First-principles data

With r2SCAN, we obtain for V_O–H complex near the a-HfO2/a-SiO2 interface (distance from interface 1 into the amorphous SiO2: 5.5 Å) (remark: one site in one model; shallow levels aren't counted; the passivant doesn't stay bonded at the defect; its depth differs with its charge) a stable charge with the Fermi level at the VBM of amorphous HfO2 of 1 e and a stable charge with the Fermi level at the CBM of amorphous HfO2 of -1 e. Calculations on interstitial O near the a-HfO2/a-Al2O3 interface (at a depth of 1.9 Å in amorphous Al2O3 from interface 1, first shell of 1 Al + 2 Hf for defect charge +2 and 2 Al + 1 Hf for -2) with HSE06 (remark: one site in one model; shallow levels aren't counted; the defect moves or rebonds away from this site; its depth differs with its charge) yield a stable charge with the Fermi level at the VBM of amorphous HfO2 of 2 e and a stable charge with the Fermi level at the CBM of amorphous HfO2 of -2 e.